- monoclinic sodium niobium fluoride (Na$_{2}$NbF$_{7}$) in C2/c: r2SCAN formation energy -3.30 eV/atom
- rhombohedral samarium tungsten oxide (Sm$_{6}$WO$_{12}$) in R-3: r2SCAN formation energy -3.53 eV/atom; vs experiment: Sm6WO12 (phase not stated): formation enthalpy = -6508.6 kJ/mol
- tetragonal Nb$_{3}$AuZn intermetallic in I4mm: r2SCAN formation energy -0.13 eV/atom
- tetragonal BaCdSbF in P4/nmm: r2SCAN formation energy -2.03 eV/atom
- rhombohedral Sr$_{2}$Mg$_{2}$Cd$_{15}$ intermetallic in R-3m: r2SCAN formation energy -0.19 eV/atom
- rhombohedral calcium manganese oxide (Ca$_{3}$MnO$_{4}$) in R-3m: r2SCAN formation energy -2.86 eV/atom
- Mg3TeO6 in R-3: r2SCANh formation energy -2.34 eV/atom
- rhombohedral ZnInPSe in R3m: r2SCAN formation energy -0.60 eV/atom
- Zn4Ge2O7(O3) in Imm2: r2SCAN formation energy -1.39 eV/atom
- orthorhombic copper gold sulfide (CuAuS) in Cmme: HSE06 formation energy -0.22 eV/atom
- AcAgSe2 in P21/c: r2SCAN formation energy -1.57 eV/atom
- monoclinic BeHCl in C2/m: r2SCAN+rVV10 formation energy -0.86 eV/atom
- orthorhombic Zr$_{4}$Ni$_{3}$Rh intermetallic in Pmm2: r2SCAN formation energy -0.55 eV/atom
- La2ZnNiO6 in P21/c, no spin: r2SCAN+U formation energy -2.55 eV/atom
- NaTl-type LiCd in Fd-3m: r2SCAN formation energy -0.27 eV/atom
- cubic TiPtZn$_{2}$ intermetallic in F-43m: r2SCAN formation energy -0.60 eV/atom
- orthorhombic rubidium copper oxide (RbCuO$_{2}$) in Cmcm: r2SCAN+U+rVV10 formation energy -1.10 eV/atom
- orthorhombic GaSbSe$_{3}$ in Pnma: HSE06+D3 formation energy -0.46 eV/atom
- Au12TlSn6 in R-3: r2SCAN+rVV10 formation energy -0.06 eV/atom
- monoclinic rhodium thorium telluride (RhTh$_{3}$Te$_{2}$) in C2/m: r2SCAN+rVV10 formation energy -1.19 eV/atom
- trigonal yttrium ruthenium oxide (YRu$_{2}$O$_{6}$) in P-31m: r2SCAN formation energy -1.89 eV/atom
- monoclinic rubidium iron oxide (Rb$_{17}$Fe$_{5}$O$_{16}$) in Cm: r2SCAN+U formation energy -1.57 eV/atom
- rhombohedral CdGaSbS in R3m: HSE06 formation energy -0.50 eV/atom
- Tl2S3 in Cc: r2SCAN formation energy -0.15 eV/atom